First-principles data

| formula | case | functional | remark | ¹⁷O quadrupolar coupling constant C_Q [MHz] |
|---|---|---|---|---|
| a-InGaZnO4 | O atom (bonded to 1 In, 1 Ga and 1 Zn; 3.67 Å from the defect) at interstitial H (charge -1; as a hydroxyl; nearest metals Ga at 2.5 Å, Ga at 2.7 Å, In at 2.8 Å, Ga at 3.2 Å and Zn at 3.2 Å) | HSE06 on r2SCAN geometries | such values missed their lab check; a learned potential made the glass; it may ionize in a larger cell; metals trap two of the electrons, and in HSE06 such forms are almost never as stable as charge +1; includes a lasting rearrangement of the glass | 5.69 |